We ran HSE06 on orthorhombic Ta<sub>4</sub>CoNi in Cmme, orthorhombic (superlattice with a 1 + 1 repeat) and found that its calculated band gap E<sub>g</sub> is 0.00 eV.

When tetragonal Fe<sub>2</sub>Pt<sub>2</sub>NiAuCu<sub>2</sub> in P-4m2, tetragonal (superlattice with a 1 + 1 repeat) is calculated with WC, the magnetic moment is 0.96 μB/atom.

When tetragonal MoCr<sub>5</sub>AlGa in P-4m2, tetragonal (superlattice with a 2 + 2 repeat) is calculated with PBEsol, the N(E) within ~0.4 eV of E<sub>F</sub> is 0.656 states/eV per atom.

When monoclinic Y<sub>10</sub>BC in P2<sub>1</sub>/m, monoclinic (superlattice with a 2 + 2 repeat) is calculated with r2SCAN, the E<sub>f</sub> is -0.09 eV per atom.

We ran r2SCAN on orthorhombic ordered CaPb<sub>2</sub>Te<sub>1.5</sub>Se<sub>1.5</sub> in Pmmn, orthorhombic (superlattice with a 2 + 2 repeat) and found that its E<sub>f</sub> is -1.06 eV per atom.

We ran PET-MAD-S 1.6 (machine-learned potential) on monoclinic NbMoAs<sub>2</sub> in C2, monoclinic (superlattice with a 3 + 3 repeat) and found that its Voigt–Reuss–Hill shear modulus is 92.67 GPa, its Hill Young's modulus E<sub>H</sub> is 233.2 GPa, its VRH Poisson's ratio is 0.259, its aggregate compressional wave velocity V<sub>P</sub> is 5.843 km/s, its transverse wave speed c<sub>T</sub> in a polycrystalline solid is 3.335 km/s and its Debye temperature Θ<sub>D</sub> from the average sound velocity is 430.2 K.

When tetragonal Zr<sub>4</sub>Mn<sub>3</sub>Rh in P4/mmm, tetragonal is calculated with LAK, the N(E) within ~0.4 eV of E<sub>F</sub> is 1.012 states/eV per atom, the spin polarization near the Fermi level is -33.27 % and the maximum local spin moment is 3.608 μ_B.

When trigonal IrSeF in P3m1, trigonal is calculated with PET-MAD-S 1.6+D3(BJ) (machine-learned potential), the E<sub>f</sub> is -0.79 eV per atom.

When monoclinic Mg<sub>4</sub>Ag<sub>6</sub>InHg in P2/m, monoclinic (superlattice with a 1 + 1 repeat) is calculated with MACE-MPA-0 (machine-learned potential), the volume per atom is 18.9 Å³/atom.

We ran AM05 on orthorhombic SrLaRh in Cmcm, orthorhombic and found that its N(E) within ~0.4 eV of E<sub>F</sub> is 0.721 states/eV per atom.

When trigonal PbMgSnSe<sub>3</sub> in P3m1, trigonal is calculated with r2SCAN (remark: doubtful: it includes the strain energy of another functional's geometry), the E<sub>f</sub> is -0.80 eV per atom.

When monoclinic YGaGe in P2/c, monoclinic (superlattice with a 2 + 2 repeat) is calculated with PET-OMAD-S (machine-learned potential), the Voigt–Reuss–Hill shear modulus is 38.30 GPa, the Hill Young's modulus E<sub>H</sub> is 97.30 GPa, the VRH Poisson's ratio is 0.270, the aggregate compressional wave velocity V<sub>P</sub> is 4.479 km/s, the transverse wave speed c<sub>T</sub> in a polycrystalline solid is 2.513 km/s and the Debye temperature Θ<sub>D</sub> from the average sound velocity is 301.3 K.

We ran PBEsol on monoclinic Ti<sub>4</sub>CrWAl<sub>2</sub>Ga<sub>2</sub> in Pm, monoclinic (superlattice with a 4 + 4 repeat) and found that its volume per atom is 15.6 Å³/atom.

When rhombohedral BaPd<sub>2</sub>Ga in R-3m, rhombohedral is calculated with SevenNet-0 (machine-learned potential), the E<sub>f</sub> is -0.71 eV per atom.

When rhombohedral LiSmTe<sub>2</sub> in R-3m, rhombohedral is calculated with PET-OMat-S (machine-learned potential), the bulk elastic modulus is 31 GPa.

We ran PBEsol on trigonal Ba<sub>2</sub>H<sub>2</sub>O<sub>2</sub>BrCl in P3m1, trigonal (superlattice with a 1 + 1 repeat) and found that its m<sub>e</sub>* is 0.39 m_0.

We ran PBEsol on trigonal Ca<sub>6</sub>Sn<sub>2</sub>O in P-3m1, trigonal and found that its E<sub>f</sub> is -1.13 eV per atom.

When orthorhombic ordered Zr<sub>0.5</sub>Ti<sub>0.5</sub>Pd<sub>2</sub> in Cmmm, orthorhombic is calculated with MACE-MPA-0 (machine-learned potential), the volume per atom is 16.7 Å³/atom.

When orthorhombic TiNbCo<sub>4</sub> in Pmma, orthorhombic (superlattice with a 2 + 2 repeat) is calculated with PBEsol, the magnetic moment is 0.23 μB/atom.

When AlGaS2Te in Imm2 (1 + 1 superlattice) is calculated with HSE06 (remark: doubtful: two programs disagree under PBEsol), the volume per atom is 25.9 Å³/atom.

We ran HSE06 on tetragonal LaAlY<sub>2</sub>Ag<sub>4</sub> in P4/mmm, tetragonal (superlattice with a 1 + 1 repeat) and found that its calculated band gap E<sub>g</sub> is 0.00 eV.

We ran revTPSS on monoclinic ordered ZnIn<sub>0.5</sub>Ga<sub>0.5</sub>PO in Pm, monoclinic (superlattice with a 1 + 1 repeat) and found that its N(E) within ~0.4 eV of E<sub>F</sub> is 0.101 states/eV per atom.

We ran SevenNet-0 (machine-learned potential) on Al3Ga3N3P2As in Pm (1 + 1 superlattice) and found that its E<sub>f</sub> is -0.44 eV per atom.

When LaYTa2O8 in Cm (2 + 2 superlattice) is calculated with HSE06, the E<sub>f</sub> is -3.38 eV per atom.

When tetragonal Cu<sub>3</sub>AsSe<sub>2</sub>S<sub>2</sub> in P-42m, tetragonal (superlattice with a 2 + 2 repeat) is calculated with PBEsol, the E<sub>f</sub> is -0.17 eV per atom.

We ran PBEsol on NbW5 in C2/m and found that its volume per atom is 15.9 Å³/atom.

When Fe3CoIn4 in P4/mmm is calculated with PBEsol (remark: doubtful), the volume per atom is 15.2 Å³/atom.

We ran MVS on orthorhombic Zr<sub>2</sub>Ti<sub>2</sub>Ag in Cmmm, orthorhombic (superlattice with a 1 + 1 repeat) and found that its calculated band gap E<sub>g</sub> is 0.00 eV.

We ran WC on cubic manganese monotelluride in Fm-3m, cubic (remark: not the ground state) and found that its magnetic moment is 2.12 μB/atom.

When tetragonal La<sub>2</sub>Lu<sub>2</sub>Ge<sub>2</sub>O in I4/mmm, tetragonal is calculated with optPBE-vdW, the N(E) within ~0.4 eV of E<sub>F</sub> is 0.742 states/eV per atom.

When orthorhombic Sc<sub>4</sub>Ag<sub>2</sub>MgCu in Amm2, orthorhombic (superlattice with a 1 + 1 repeat) is calculated with MACE-MPA-0 (machine-learned potential), the E<sub>f</sub> is -0.19 eV per atom.

When orthorhombic LaRhIn<sub>2</sub> in Cmcm, orthorhombic is calculated with PBEsol+DMFT, the largest local d moment surviving at long times in the paramagnet is 0.000 μ_B, the max. d-shell μ<sub>inst</sub> is 1.156 μ_B and the quasiparticle mass enhancement is 1.028.